Simulation summary

Calculations on MgBe4Se2S3 [Cmc21] with r2SCAN+rVV10 yield a bulk modulus of 82 GPa.
Calculations on O1-CoO₂ with r2SCAN+U+rVV10 yield a bulk modulus of 78 GPa.
With r2SCAN+U, we obtain for wilhelmkleinite (ZnFe₂(AsO₄)₂(OH)₂) a bulk modulus of 99 GPa.
With r2SCAN, we obtain for WCoNi₂ [I4/mmm] a bulk modulus of 259 GPa.
Calculations on Ti₂PtB₃ [P3̄m1] with r2SCAN yield a bulk modulus of 232 GPa.
Calculations on Li₆SrPb₂O₆ [R3̄] with r2SCAN yield a bulk modulus of 65 GPa.
With r2SCAN+rVV10, we obtain for NaTeOF₅ [P1] a bulk modulus of 19 GPa.
Calculations on BiGaSn₂O₈ [Immm] with r2SCAN yield a bulk modulus of 189 GPa.
With r2SCAN, we obtain for SrB₂S₄ [P2₁/c] a bulk modulus of 51 GPa.
With r2SCAN+rVV10, we obtain for Pd₄Pt₄Bi [I4/mmm] a bulk modulus of 208 GPa.
With r2SCAN+rVV10, we obtain for Hg₃Cd₂Be₅Te₁₀ [Pna2₁] a bulk modulus of 51 GPa.
With r2SCAN, we obtain for Ta₁₈Ru₇ [I4/mmm] a bulk modulus of 238 GPa.
With r2SCAN+U, we obtain for Cs₃Cu₂AlMo₄O₁₆ [I4̄2d] a bulk modulus of 24 GPa.
With r2SCAN, we obtain for Tl₂HfO₃ [F4̄3m] a bulk modulus of 24 GPa.
With r2SCAN+rVV10, we obtain for Cs₂CaSiTe₄ [I4̄2m] a bulk modulus of 18 GPa.
Calculations on MnIrP [Pnma] with r2SCAN yield a bulk modulus of 166 GPa.
Calculations on TiTa₃Si₂ [F222] with r2SCAN yield a bulk modulus of 208 GPa.
Calculations on Ba6Sr4V6O25 [P3] with r2SCAN yield a bulk modulus of 58 GPa.
Calculations on Mg₂Sc₂O₅ [R3̄m] with r2SCAN+rVV10 yield a bulk modulus of 99 GPa.
Calculations on L10-ordered MnGa with r2SCAN yield a bulk modulus of 100 GPa.
With r2SCAN+U, we obtain for Li2Ni31O32 [R-3m] a bulk modulus of 205 GPa.
Calculations on Na₃Ba₄CuTe₄F₄ [P4̄2m] with r2SCAN+rVV10 yield a bulk modulus of 39 GPa.
Calculations on NiSc₂RuTe₂ [I4̄2d] with r2SCAN+rVV10 yield a bulk modulus of 119 GPa.
Calculations on Ta₃W₁₂MoN₂₄ [P3̄1m] with r2SCAN yield a bulk modulus of 275 GPa.
Calculations on ScHf3Pt4Sn4 [P-43m] with r2SCAN yield a bulk modulus of 143 GPa.
Calculations on Fe₂Ni₃Al [C2/m] with r2SCAN yield a bulk modulus of 183 GPa.
Calculations on Ca5LaCu16Al7 [I4mm] with r2SCAN yield a bulk modulus of 78 GPa.
Calculations on Al₂PI₃ [I4̄2d] with r2SCAN yield a bulk modulus of 20 GPa.
With r2SCAN, we obtain for K2Au3Te3 [P63/mcm] a bulk modulus of 27 GPa.
Calculations on RbYP4O12 [P21/c] with r2SCAN yield a bulk modulus of 63 GPa.
Calculations on Tl₃YO₆ [Ia3̄] with r2SCAN yield a bulk modulus of 125 GPa.
With r2SCAN+rVV10, we obtain for Y₄PoTe₅ [Cm] a bulk modulus of 36 GPa.